Crystal; Theory; Specific interface energy γi [J/m²]
interface between MoSi2 and AlGaAs2(001); r²SCAN; 2.15
interface between Rh2Si and InAlP2(110); r²SCAN; 0.488
interface between Be and Cd2SeTe(001); r²SCAN; 1.57
interface between Ti3SiC2 and Si(111); r²SCAN; 0.903
interface between ZrB2 and BP(001); r²SCAN; 2.69
interface between NiSb and Si(100); r²SCAN; 0.716
RhSi on InP(001); r²SCAN; 1.23
interface between In and AlGaSb2(001); r²SCAN; 0.234
interface between HfB2 and InGaAs2(001); r²SCAN; 2.04
interface between Pb and InP(100); r²SCAN; 0.532
Er3Si5 on GaAs(110); r²SCAN; 0.0377
IrGe on InP(110); r²SCAN; 0.826
Li on Ge(111); r²SCAN; -1.50
interface between Be and Si(100); r²SCAN; 1.56
interface between TiSi and Ga2AsSb(110); r²SCAN; 1.01
Sr5Si3 on Ge(110); r²SCAN; -0.131
interface between Cu and InP(100); r²SCAN; 0.922
interface between Ti and ZnTe(110); r²SCAN; -0.00463
Tm on CdS(0001); r²SCAN; -4.72
HfGe2 on GaAs(110); r²SCAN; 0.693
interface between WSi2 and Ge(111); r²SCAN; 1.77
interface between Mg and Ga2AsP(001); r²SCAN; 0.0270
Tb on InAlP2(110); r²SCAN; -2.81
interface between Pt2Si and Ga2AsP(110); r²SCAN; 0.811